{"formula": "Sc3Zr", "sg": "P21/m", "xc": "r2SCAN", "theoretical band gap Eg [eV]": 0.0}